Computed values

scalar-relativistic MP2 run on nitrogen–thallium neutral-atom pair in isolation, lowest state found, referenced to the free atoms (remark: not checked against measurements) finished: interaction energy (0.5 Å apart) = 903.7 eV, interaction energy (0.6 Å apart) = 502.9 eV, interaction energy (0.7 Å apart) = 289.2 eV
HISS run on P_In near the Al₂O₃/In-terminated InP(001) interface, 0.9 Å into the InP from interface 1, the upper cation-terminated (001) face of InP against Al2O3, at a site bonded to 3 O + 2 P, Fermi level at the VBM of InP, against black P and tetragonal In (remark: one site in one model; a hybrid's energy for a metal is a doubtful reference; not checked against measurements) finished: formation energy (charge 0) = 3.03 eV, formation energy (charge -1) = 4.21 eV
ωB97M-V//PBE0-D3(BJ) run on gas-phase reaction SeH(OtBu) → Se + tBuOH (remark: not checked against measurements) finished: reaction enthalpy at 298 K = 86.6 kJ/mol, Gibbs energy of reaction at 298 K and 1 bar = 50 kJ/mol, Gibbs energy of reaction at 500 K and 1 bar = 24 kJ/mol, Gibbs energy of reaction at 700 K and 1 bar = -1 kJ/mol
r2SCAN+rVV10 run on Pca21-phase Hf₀.₅Zr₀.₅O₂ doped with 6.25% Y and 6.25% Sc (cation-site basis) and containing 3.12% compensating O vacancies (O-site basis), relaxed lattice parameters and positions (zero stress), one Hf₁₄Zr₁₄Y₂Sc₂O₆₂ SQS, no configurational averaging (remark: the polar phase is strongly distorted) finished: effective coordination number of Y = 7.1, mean bond length of Y = 2.294 Å, effective coordination number of Hf = 6.6, mean bond length of Hf = 2.127 Å, effective coordination number of Zr = 6.5, mean bond length of Zr = 2.146 Å
binary-encounter-Bethe (BEB) theory on Hartree-Fock orbitals with an ωB97M-V threshold run on gaseous GeHBr, name: bromogermylene (remark: not checked against measurements) finished: total electron-impact ionization cross section at 10 eV = 0.123 Å², total electron-impact ionization cross section at 12 eV = 0.724 Å², total electron-impact ionization cross section at 15 eV = 2.33 Å², total electron-impact ionization cross section at 20 eV = 4.50 Å², total electron-impact ionization cross section at 30 eV = 6.98 Å², total electron-impact ionization cross section at 50 eV = 8.37 Å²
HISS run on chlorine interstitial (Cl_i) in a-In-Ga-Zn-O with In:Ga:Zn = 1:4:1, at a site where it rests at charge -1 as a chloride ion, with Cl bonded to In at 2.53 Å, In at 2.56 Å, Ga at 2.66 Å, Fermi level at the conduction band minimum, against ½Cl2 (remark: a learned potential made the glass; not checked against measurements; one site in one model) finished: formation energy (charge -1) = -1.31 eV
ωB97X-D3(BJ) run on transition structure for gas-phase silyl-group transfer between BCl₃ and Si₂Cl₆ to form BCl₂SiCl₃ and SiCl₄, on the S = 0 spin surface finished: Si-Cl distance (forming bond) = 2.56 Å, Si-Cl Mayer bond order (forming bond) = 0.35
ωB97X-D3(BJ) run on gaseous GaMe2(NC4H8)⁺, doublet, cation of: dimethyl(pyrrolidino)gallium finished: Hirshfeld charge on the Ga atom = 0.64 e, Hirshfeld charge on each methyl ligand = -0.05 e, Hirshfeld charge on the pyrrolidino ligand = 0.46 e, Hirshfeld spin population on the Ga atom = 0.04, Hirshfeld spin population on each methyl ligand = 0, Hirshfeld spin population on the pyrrolidino ligand = 0.97
optB88-vdW//rev-vdW-DF2 run on the reaction SiH3CH3* → CH3* + SiH3* on Si-terminated CoSi2(111) (remark: not checked against measurements) finished: reaction energy (each species adsorbed separately) = -0.61 eV
r2SCAN+rVV10 run on Pca21-phase Hf₀.₅Zr₀.₅O₂ doped with 6.25% Al and 6.25% Gd (cation-site basis) and containing 3.12% compensating O vacancies (O-site basis), relaxed lattice parameters and positions (zero stress), one Hf₁₄Zr₁₄Al₂Gd₂O₆₂ SQS, no configurational averaging finished: mean Born effective charge of Al = 3.38 e, mean Born effective charge of Hf = 5.17 e, mean Born effective charge of Zr = 5.27 e, mean Born effective charge of Gd = 4.06 e, mean Born effective charge of O = -2.60 e
HSE06 ΔSCF on r2SCAN+rVV10 geometries run on SiO₂(101) (α-cristobalite, single SiOH: 4.9 nm⁻²), surface O atom (bonded to H and Si, and to Hf of the adsorbate; level with the adsorbate-free surface's top heavy atom) beside the adsorbed product of the step O-HfCl3* + tBuOH → O-HfCl2(OtBu)* + HCl (earlier: HfCl4 binds at O-H and loses Cl as HCl), surface coverage 0.61 nm⁻² (remark: its lab check passed, but had no case like this; the product may have lower forms) finished: core-level O 1s binding energy (from the vacuum level of the adsorbate-free surface, calibrated to one measured line) = 539.36 eV, core-level O 1s binding-energy shift (relative to the substrate's own line) = 1.41 eV
rev-vdW-DF2 run on CH₃N(CH)CH₂ adsorbed on the Cu (111) facet finished: shortest bond from adsorbate C to surface Cu = 1.97 Å, longest C-N bond length within the adsorbate = 1.46 Å
DD-RSH-CAM run on wurtzite BeO (space group No. 186), interstitial magnesium atom (remark: the carriers may be the host's own; a lower state may be missing; a further charge may be stable; this method missed its lab check) finished: highest stable charge = 2 e
transition-state theory on ωB97M-V//PBE0-D3(BJ) run on gas-phase reaction Ta(NtBu)(NEt2)3 → Ta(NtBu)H(NEt2)2 + EtN=CHMe (remark: not checked against measurements) finished: log10 of the high-pressure rate constant in s⁻¹ (200 °C) = -6.3, log10 of the high-pressure rate constant in s⁻¹ (300 °C) = -2.9, log10 of the high-pressure rate constant in s⁻¹ (400 °C) = -0.5
DFT-r2SCAN run on interstitial H near the interface of SiO2 on the polar faces of 4H-SiC, 2.4 Å into the 4H-SiC from interface 2, the C face, (000-1), of 4H-SiC against SiO2, bonded to 1 C + 1 Si at charge +1, bonded to 1 C at charge -1 (remark: one site in one model; shallow levels aren't counted) finished: stable charge with the Fermi level at the VBM of 4H-SiC = 0.00 e, stable charge with the Fermi level at the CBM of 4H-SiC = -1 e
scalar-relativistic Hartree-Fock run on scandium–yttrium neutral-atom pair in isolation, lowest unrestricted SCF solution located (remark: unlike r2SCAN's) finished: net number of unpaired spins (0.25 Å apart) = 4, net number of unpaired spins (0.7 Å apart) = 2, net number of unpaired spins (1.8 Å apart) = 4, net number of unpaired spins (2.2 Å apart) = 0.00, net number of unpaired spins (2.4 Å apart) = 2
transition-state theory on optB88-vdW//r2SCAN+rVV10 run on clean (110) surface of tungsten, reaction [C2H3O2]* + Mo(cht)(CO)3 → [C2H3O2]Mo(cht)(CO)2* + CO (Mo(cht)(CO)3 = tricarbonyl(cycloheptatriene)molybdenum) at a full inhibitor layer of acetic acid (bound by AcOH → C2H3O2* + ½ H2; 7.4 per nm²), lateral cell area 1.48 nm², under 10 Pa of gas (remark: not checked against measurements; an unconfirmed saddle; with estimated vibrations) finished: log10 of the net rate per site in s⁻¹, ignoring competing reactions (150 °C) = -14.7, log10 of the net rate per site in s⁻¹, ignoring competing reactions (250 °C) = -12.8, log10 of the net rate per site in s⁻¹, ignoring competing reactions (350 °C) = -11.4
DFT-HSE06 run on Si₄O₅N₂ on Si(001), Si dangling bond (backed by three Si, a centre of the Pb family) with added S near the interface, distance from interface 1 into the Si: 0.9 Å (remark: one site in one model; one charge is only metastable; a lower structure may be missing; the passivant also bonds to other atoms; a nearby site is lower; a lower state of another sort isn't counted; includes a wider rearrangement of the stack; this method missed its lab check) finished: transition level above valence band of Si (+1/0) = 1.62 eV
LAK on r2SCAN geometries run on amorphous InGaZnO₄ with a low mass density of 5.24 g cm⁻³, In atom (bonded to 5 O; 3.97 Å from the defect) at interstitial H (charge -1; as a hydroxyl; nearest metals Ga at 2.5 Å, In at 2.6 Å, In at 2.9 Å, Ga at 2.9 Å and In at 3.0 Å) (remark: such values missed their lab check, which had only other elements; a learned potential made the glass; metals trap two of the electrons, and in HSE06 such forms are almost never as stable as charge +1; includes a lasting rearrangement of the glass) finished: quadrupole coupling C_Q of ¹¹⁵In = 157 MHz
r2SCAN-D4//PBE0-D3(BJ) run on gas-phase reaction Ti(NMe2)4(NCMe) → Ti(NMe2)4 + MeCN, NCMe: acetonitrile (remark: not checked against measurements; a ligand is only loosely held) finished: bond dissociation enthalpy at 298 K = 19.0 kJ/mol
LAK + Boltzmann transport with a constant relaxation time run on Rh₆SrAs₄ (space group No. 187), r2SCAN-optimized geometry (remark: the same calculation in r2SCAN missed its lab check on Hall coefficients for a constant mean free path; a component's sign depends on the scattering that is assumed) finished: ordinary weak-field Hall coefficient at 295 K (negative if electron-like) (field along a) = -1.75 ×10⁻¹⁰ m³/C, ordinary weak-field Hall coefficient at 295 K (negative if electron-like) (field along c) = 0.764 ×10⁻¹⁰ m³/C, ordinary weak-field Hall coefficient at 295 K (negative if electron-like) (averaged over directions) = -0.912 ×10⁻¹⁰ m³/C
RPBE run on adsorbed Ru atom on Ru/Si-terminated RuSi(110) (CsCl structure), non-reconstructed surface (remark: the same calculation in r2SCAN missed its lab check on pure metals' adatoms; its lowest form is Ru on Si's site plus Si adatom; uses lower magnetic states in which it wasn't relaxed) finished: migration barrier (along [001]) = 0.88 eV, activation energy of diffusion, formation plus migration (along [001], stoichiometric crystal at 300 °C) = 3.63 eV, migration barrier counted from the lowest metastable state on its path (along [001]) = 0.78 eV, migration barrier (across [001]) = 1.21 eV, activation energy of diffusion, formation plus migration (across [001], stoichiometric crystal at 300 °C) = 3.96 eV, migration barrier counted from the lowest metastable state on its path (across [001]) = 1.11 eV
r2SCAN ΔSCF on HSE06 geometries run on orthorhombic HfO₂(100)/amorphous SiO₂ stack, Si atom (bonded to 4 O at 1.58 to 1.62 Å; 6.0 Å from the defect's centre; 3.4 Å into the amorphous SiO2 from the interface) at interstitial O (charge 0; 6.2 Å into the amorphous SiO2 from the interface) in a stack (remark: atoms' shifts narrowly missed their lab check; one small model of the interface; the frozen core made Si's shifts 12% too large in test molecules) finished: core-level Si 2p binding-energy shift (relative to the mean line inside the amorphous SiO2 without the defect) = 0.08 eV
DFT-r2SCAN run on Rh (space group Fm-3m), in shear on (110) along [001], other stresses relaxed (remark: run without spin, though a magnetic state lies lower at the highest stress) finished: strain energy (at 1.4% shear strain) = 1.7 meV/atom, strain energy (at 3.5% shear strain) = 10.3 meV/atom, strain energy (at 7% shear strain) = 40.9 meV/atom, strain energy (at 10.5% shear strain) = 90.0 meV/atom
PBEsol on r2SCAN geometries run on TaSi₂ (space group No. 180), Ni impurity, chemical potentials bounded by the elemental phases or spontaneous vacancy formation, competing compounds not considered (remark: the same calculation in r2SCAN missed its lab check; this route is in doubt) finished: equilibrium activation energy of diffusion by Ta vacancies, from its most stable site (Ta-rich) = 10.87 eV, equilibrium activation energy of diffusion by Ta vacancies, from its most stable site (Si-rich) = 6.65 eV
optB88-vdW//r2SCAN+rVV10 run on clean (110) surface of molybdenum, reaction [C2H5S]* + MoO2Cl2 → Cl* + [C2H5S]MoO2Cl* at a full inhibitor layer of ethanethiol (bound by EtSH → C2H5S* + ½ H2; 5.9 per nm²), simulation cell cross-section 1.54 nm² (remark: not checked against measurements; from a constrained structure, not a true saddle; its electronic state is in doubt; the top may be a constrained point on the way into the layer) finished: transition-state energy (relative to the separated reactants) = 0.10 eV
r2SCAN+rVV10//rev-vdW-DF2 run on the reaction H2O* → OH* + H* on Ru(0001) precovered with 1.3 PhEt per nm², 1.59 nm² cell, PhEt: ethylbenzene (remark: not checked against measurements) finished: reaction energy (each species adsorbed separately) = -0.57 eV
DFT-r2SCAN run on Al₂O₃ (space group No. 167), cleavage along the (10-10) plane, corundum phase (remark: this method missed its lab check; may depend on the slab's thickness; leaves out plastic flow and lattice trapping) finished: Griffith mode-I fracture toughness (lowest over the crack front's directions) = 1.47 MPa m^0.5, Griffith mode-I fracture toughness (highest over the crack front's directions) = 1.49 MPa m^0.5
LC-ωPBE-D3(BJ)/SMD//B3LYP-D4 run on wet-chemical Si-H bond oxidation by aqueous H₂O₂ in a Si(GeH₃)(OH)₂-H cluster representing SiGe, pathway other than the lowest located, oxidation via two or more elementary steps, 3 additional waters treated explicitly, 1 molar etchant (remark: this method missed its lab check) finished: Gibbs energy barrier at 25 °C (largest rise from the reactants or any minimum reached first) = 145.8 kJ/mol
ωB97M-V/SMD//B3LYP-D4 with 12 explicit outer waters run on aqueous [Sn(HPO₄)(H₂O)₃] complex, seesaw, singlet, ligand bound by 1 phosphoryl O, protonated at phosphoryl O; ligand, in any protonation state: phosphate finished: total intrinsic atomic orbital charge on the outer waters = 0.05 e
ωB97M-V//ωB97X-D3(BJ) run on gaseous LuO, name: lutetium monoxide (remark: not checked against measurements) finished: vertical ionization energy = 6.77 eV, adiabatic ionization energy = 6.74 eV, vertical electron affinity = 1.63 eV, adiabatic electron affinity = 1.68 eV, anion vertical detachment energy = 1.71 eV
RPBE//rev-vdW-DF2 run on reaction 7/12 WSi2(s) + SiH3N(CH3)2(g) → 1/4 Si3N4(s) + 17/12 SiC(s) + 7/12 WC(s) + 9/2 H2(g) (remark: not checked against measurements) finished: electronic reaction energy = -0.40 eV, reaction free energy with each gas at 1 bar (200 °C) = -2.67 eV, reaction free energy with each gas at 1 bar (300 °C) = -3.00 eV, reaction free energy with each gas at 1 bar (400 °C) = -3.33 eV